Computed values

Task: estimate the PBEsol+DMFT result for the (001) surface plane of cubic magnesium titanium oxide (MgTi4O8) (space group No. 216) (slab thickness = 8.4 Å).
Answer: largest lasting magnetic moment of any d shell in the paramagnetic regime 0.355 μ_B, highest instantaneous on-site magnetic moment of the d electrons 1.335 μ_B and quasi-particle mass in units of the bare band mass 1.527

Task: estimate the BEEF-vdW result for a (110) slab of Hf-Au-Cu compound Hf2Au3Cu (t ≈ 7 Å, outermost Au atoms replaced with Pd).
Answer: D(E) averaged from about 0.2 eV below to about 0.2 eV above E_F 0.610 states/eV per atom

Q: What does HSE06 give for monoclinic strontium tin oxide (Sr2Sn3O8) (space group No. 12)?
A: The calculated max. energy gap near E_F is 4.110 eV and the calculated energy gap between occupied and unoccupied states is 4.110 eV.

Q: What does HISS give for the trigonal Zn-Al compound Zn2Al7 (10-10) surface (space group No. 162) (slab thickness = 8.5 Å)?
A: The E_vac − E_F is 3.81 eV.

Task: estimate the GAM result for the (110) surface plane of cubic francium potassium aluminum chloride (Fr2KAlCl6) (space group No. 225) (slab thickness = 7.5 Å).
Answer: IP 6.18 eV

Q: What does r2SCAN give for the hexagonal Hf4SbAs2P (11-20) surface (space group No. 187) (slab thickness = 7.5 Å)?
A: The D(E) averaged from about 0.2 eV below to about 0.2 eV above E_F is 0.529 states/eV per atom.

Q: What does HSEsol give for the cubic Y-Ru-Ni compound Y2RuNi (110) surface (space group No. 225) (slab thickness = 7.1 Å)?
A: The calculated band gap E_g is 0.00 eV.

Q: What does LDA give for monoclinic MgLi2SiSTe3 (space group No. 8)?
A: The atomic volume is 26.0 Å^3/atom.